Calculated properties

Task: estimate the HSE12s result for PbRe2O6 in #162.
Answer: largest local magnetic moment (spin contribution) 1.275 μ_B

Task: estimate the HISS result for CsEuS2 in #194.
Answer: largest local magnetic moment (spin contribution) 6.035 μ_B

Q: What does rev-vdW-DF2+U give for NiSnO3 in #148?
A: The largest local magnetic moment (spin contribution) is 1.764 μ_B.

Task: estimate the r2SCAN result for Mn4Pd3Cu in #123 (remark: not the ground state).
Answer: largest local magnetic moment (spin contribution) 4.233 μ_B

Task: estimate the LDA+U+SOC result for CsLiMnTe2 in #119 (-1.6% biaxial strain in the (001) plane) (remark: not the ground state).
Answer: largest local magnetic moment (spin contribution) 4.515 μ_B and max. abs. orbital moment on a single atom 0.018 μ_B

Task: estimate the B3PW91 result for Gd3KNa2S6 in C2/m.
Answer: largest local magnetic moment (spin contribution) 6.851 μ_B

Q: What does WC give for MnHgSeTe in #8?
A: The largest local magnetic moment (spin contribution) is 4.352 μ_B.

Task: estimate the HSE06 result for MnCN2 in #187.
Answer: largest local magnetic moment (spin contribution) 4.508 μ_B